Formula, Space group, Case, Theory, Electronic DOS in a window of about ±0.2 eV centered on the Fermi energy [states/eV per atom]
V3Al, No. 223, (001) in-plane biaxial strain of +1%, LDA (VWN), 1.738
B5N4Sb, No. 44, lattice fixed to that of B5N4As, GFN1-xTB (tight binding), 0.186
Mg3La3Pt2Ag, No. 189, -, hybrid DFT (HSE06), 0.551
La4NiPt3Sn2, No. 8, -, LDA (VWN), 0.724